Calculated properties

Task: estimate the TASK result for SnGeSi4C4 (Cm) ((010) biaxial strain, ε = -3.6%).
Answer: density of states within about 0.2 eV of the Fermi level 0.042 states/eV per atom

Task: estimate the SevenNet-l3i5 (machine-learned potential) result for Ca2HfO4 (I4/mmm).
Answer: volume 14.4 Å³/atom

Q: What does DFT-r2SCAN give for Nb6Cr5Ni (Immm) (-1.2% uniaxial deformation along [001])?
A: The longest distance from Ni to its first shell of neighbours is 2.708 Å and the mean transverse strain is 0.488 %.

Task: estimate the DFT-r2SCAN result for Ba3HfMn2O9 (P-3m1).
Answer: magnetic moment 0.00 μB/atom

Q: What does vdW-DF give for Mn4Fe3Pd (Fmmm)?
A: The density of states within about 0.2 eV of the Fermi level is 1.432 states/eV per atom, the spin polarisation near the Fermi level is 37.66 % and the largest spin moment on one atom is 2.354 μB.

Q: What does DFT (LDA) give for ordered SnS0.5Se0.5 (Pmc21)?
A: The hole mass (harmonic mean over directions) is 0.858 m_e.

Q: What does HSE03 give for Y4SnWS2 (P2/m)?
A: The density of states within about 0.2 eV of the Fermi level is 0.455 states/eV per atom.

Q: What does DFT-r2SCAN give for BaPd2 (P6/mmm) (remark: without LO-TO splitting)?
A: The highest zone-center phonon is 203 cm-1.

Q: What does DFT-r2SCAN give for InAsS3Se (P1)?
A: The volume is 27.3 Å³/atom.

Q: What does LAK give for Ca2ScTaO6 (Fm-3m)?
A: The theoretical band gap is 3.97 eV.

Task: estimate the DFT (LDA) result for Fe4IrGa5 (P4/mmm).
Answer: theoretical band gap 0.00 eV

Q: What does DFT-r2SCAN give for Hf5Ir (Cmmm) (at a pressure of 4 GPa)?
A: The theoretical band gap is 0.00 eV.

Q: What does DFT-r2SCAN give for Ca4Ti3O10 (I4/mmm)?
A: The theoretical band gap is 2.30 eV.

Task: estimate the DFT-r2SCAN result for SnC (tin monocarbide) (R-3m).
Answer: density 6.506 g/cm³, mean distance to the nearest neighbour 1.888 Å, lattice constant a 3.555 Å, lattice constant c 18.29 Å and mean distance from the Sn site to its 3 nearest neighbours 2.219 Å

Q: What does SOGGA give for Cs4MgCdPb2 (C2/m) (remark: without LO-TO splitting)?
A: The highest zone-center phonon is 264 cm-1.

Task: estimate the vdW-DF-cx result for Co7Au2 (P-31m).
Answer: magnetic moment 1.28 μB/atom